Within transition-state theory on optB88-vdW//r2SCAN+rVV10, the reaction Si2Cl6 → Si(SiCl3)Cl2* + Cl* at a full inhibitor layer of aniline (bound by aniline → C6H6N* + ½ H2; 2.7 per nm²), less one molecule per cell, on clean W(110) surface (A = 1.48 nm², P = 10 Pa) (remark: not checked against measurements; other bonds change too; with estimated vibrations) is found to have a log10 of the net rate per site in s⁻¹ at 250 °C, ignoring competing reactions of 4.1, a log10 of the net rate per site in s⁻¹ at 400 °C, ignoring competing reactions of 4.1 and a log10 of the net rate per site in s⁻¹ at 550 °C, ignoring competing reactions of 3.3.